t-phase Hf0.5Zr0.5O2 (P42/nmc) with 6.25% Tb (cation-site basis) and 1.56% compensating O vacancies (O-site basis), unstressed, disorder represented by a single Hf15Zr15Tb2O63 quasirandom cell / DFT-HSE06 (remark: not checked against measurements) / mean electronic dielectric constant 4.56
clean Al(111), C atom (in C11H10Co2O5; bonded to 3 H and C; one of 3 alike) of the adsorbed product of the step CCTBA → CO* + C11H10Co2O5* (CCTBA dissociates at its Co-C bond), 0.91 nm⁻² coverage / r2SCAN ΔSCF on r2SCAN+rVV10 geometries (remark: its lab check passed, but had no case like this; the product may have lower forms) / binding energy of the C 1s photoemission line (zero at the Fermi level, calibrated using one measured line) 284.65 eV
VN (vanadium nitride) (P-6m2), Sn dissolved, rich limits from the elemental reference phases or the onset of spontaneous vacancy formation, neglecting secondary compound phases / optB86b-vdW on r2SCAN geometries (remark: the same calculation in r2SCAN missed its lab check; this route is in doubt) / activation energy for V-vacancy-mediated diffusion at equilibrium under V-rich conditions, referenced to the most stable site 6.76 eV / activation energy for N-vacancy-mediated diffusion at equilibrium under V-rich conditions, referenced to the most stable site 7.03 eV / activation energy for V-vacancy-mediated diffusion at equilibrium under N-rich conditions, referenced to the most stable site 4.02 eV / activation energy for N-vacancy-mediated diffusion at equilibrium under N-rich conditions, referenced to the most stable site 15.23 eV
clean Mo(110), band of the rock of CH3 bonded to C (mixed with the C-C stretch of CH3 bonded to C; the highest in wavenumber of 8 such; 2 modes per cell) at the reacting site after the step SiH3(NiPr2) → SiH3* + NiPr2*, A_cell = 1.1 nm² / rev-vdW-DF2 (remark: such values missed their lab check in r2SCAN+rVV10; the product may have lower forms) / intensity-weighted band center in the harmonic approximation 1146 cm⁻¹
AlHBr* → AlBr* + H* on D0₂₃-ZrAl3(110), Al-terminated / optB88-vdW//rev-vdW-DF2 (remark: this method puts whole depositions too far uphill) / energy of reaction with all species adsorbed separately 0.13 eV
reaction Al(CH3)3* → Al(CH3)2* + CH3* on Al-terminated θ-CuAl2(001) precovered with 1.1 iPr-amd per nm², 1.83 nm² cell, iPr-amd: N,N'-diisopropylacetamidinate / harmonic transition-state theory on rev-vdW-DF2 (remark: this method missed its lab check on clean surfaces' barriers) / log10 k_fwd (s⁻¹) at 200 °C 8.6 / log10 k_fwd (s⁻¹) at 300 °C 9.2 / log10 k_fwd (s⁻¹) at 400 °C 9.6 / base-10 logarithm of the per-site reverse rate constant in s⁻¹ at 300 °C and unit coverages 7.2 / log10 of the reactive sticking probability at 300 °C, assuming no blocking by the layer -0.6
1L AlGaSe3 (α-In2Se3 prototype, bottom→top Se-Al-Se-Ga-Se), coherent P reversal, clamped lattice, initial state: fourfold metal bottom, sixfold top, s = path length in all-atom coordinates, polar form = fourfold metal below / r2SCAN+rVV10 (remark: not checked against measurements) / middle-anion height above the mean metal plane at s = 0.35 Å 0.32 Å / middle-anion height above the mean metal plane at s = 0.68 Å 0.29 Å / middle-anion height above the mean metal plane at s = 1.02 Å 0.24 Å / middle-anion height above the mean metal plane at s = 1.35 Å 0.17 Å / middle-anion height above the mean metal plane at s = 1.69 Å 0.10 Å / middle-anion height above the mean metal plane at s = 2.11 Å 0.02 Å
amorphous InGaZnO4 with 6.9 OH per nm², surface O atom (bonded to Ga, and to Zr of the adsorbate; 0.6 Å below the adsorbate-free surface's top heavy atom) beside the adsorbed product of the step O-H* + O-Zr(NMe2)3* → (O)2Zr(NMe2)2* + HNMe2 (earlier: Zr(NMe2)4 binds at O-H and loses NMe2 as HNMe2), coverage 0.86 per nm² / r2SCAN on r2SCAN+rVV10 geometries (remark: one small patch, and a learned potential made the glass; the surface is metastable, as it has a lower form; the product may have lower forms) / ground-state QTAIM charge of O -1.25 e / Bader atomic charge q(O) in the core-hole final state, hole charge counted -0.75 e
the reaction CH2C(N)NC* → CH2CN* + CN* on Al/Ru-terminated RuAl(110) / r2SCAN+rVV10//rev-vdW-DF2 (remark: the same calculation in rev-vdW-DF2 missed its lab check; the slab's lower magnetic state isn't used) / Ea from the adsorbed reactant 1.03 eV
anatase TiO2 (I41/amd) with Sb at 3.12% of the Ti positions and a dopant density of 9.1 × 10²⁰ /cm³, periodically repeated neutral dopants, lattice constants fixed at the undoped r2SCAN values / DFT-r2SCAN (remark: the same calculation in HSE06 missed its lab check) / SOC-induced change in the optical effective mass (undoped host, rigid-band approximation, same electron concentration) 0.0 %
excess Rh atom in borophosphosilicate glass with B/Si = 3/14 and P/Si = 2/14, for q = +1, averaged over cells with only the lowest-energy site of each counted / DFT-r2SCAN (remark: the glass is a bond-switching model) / q_Bader(Rh) 0.77 e / total magnetization 2 μB
amorphous In-Ga-Zn-O (In:Ga:Zn = 1:1:2), O atom (of a hydroxyl; neighbours Zn at 2.08 Å (which has 5 O), In at 2.10 Å (5 O), Zn at 2.22 Å (4 O); H at 1.016 Å; 1.02 Å from the defect) at interstitial H (charge -1; as a hydroxyl; nearest metals Zn at 2.2 Å, In at 2.4 Å, Zn at 2.4 Å, Zn at 2.7 Å and Zn at 3.0 Å) / LAK ΔSCF on r2SCAN geometries (remark: a learned potential made the glass; it may ionize in a larger cell; metals trap two of the electrons, and in HSE06 such forms are almost never as stable as charge +1; without the cell's charged background, about 0.2 eV higher per unit of positive charge) / ΔBE(O 1s) relative to the O mean in the defect-free film 0.24 eV
freestanding ZrO2 membrane with (100) faces and 6 cation layers, derived from the cubic Fm-3m polymorph, H2O adsorbed on both faces, 1 per 26 Å² on each / LDA on r2SCAN+rVV10 geometries (remark: not checked against measurements; the film left that phase as it relaxed, and what it became depends on the search) / surface excess energy per unit area relative to the parent crystal and gaseous H2O at 0 K, averaged over both sides 0.134 J m-2 / E_form from bulk monoclinic P21/c and free molecular H2O at 0 K 130.8 meV per cation
4H-SiC (P63mc), complex of a fluorine-for-carbon substitution and a vanadium-for-silicon substitution, 4H polytype, charge +1, spin 3/2, on the hexagonal site of C and the quasi-cubic site of Si, about C1 symmetry, nucleus: Si with 4 C at 1.86 to 1.89 Å, 3.12 Å from the atom with the most spin / DFT-HSE06 (remark: this charge is never the stable one; a state with opposed spins is lower; the ground state is unsure) / spin-up minus spin-down electron count in the atom's Voronoi cell 0.017 electrons / s-projected spin magnetization within the atom's PAW sphere 0.004 electrons / site-projected net spin of p character (PAW sphere) 0.005 electrons / d-projected spin magnetization within the atom's PAW sphere 0.001 electrons
MFM capacitor at V = 0 (film: Pca21 Hf0.5Zr0.5O2 (111), both electrodes: Ru (0001)), 6 cation planes thick, ordered alloy, hcp Ru strained to fit the film, abrupt single-domain model, polarization counted from cubic fluorite, with Mg in place of all the outermost cations and 1 O removed for each outermost cation at its top interface, polarized away from the top interface / r2SCAN+rVV10 (remark: the same calculation in HSE06 missed its lab check) / electron injection barrier at the electrode from which the polarization points away 2.87 eV / Schottky barrier for electrons ΦBn (P toward the contact) 1.96 eV / hole barrier Φh at the interface with negative bound polarization charge 1.70 eV / hole barrier height for polarization directed toward the interface 2.60 eV
six-coordinate site of α-AlF3(01-12), reaction Al(C2H5)2* + F* + Zn(C2H5)2(g) → Al(C2H5)3* + ZnF(C2H5)(g) at a top Al atom (originally bonded to 6 F), A = 1.92 nm² per surface cell / RPBE//r2SCAN+rVV10 (remark: not checked against measurements; a state may be metastable) / reaction energy of the ligand's uptake 1.49 eV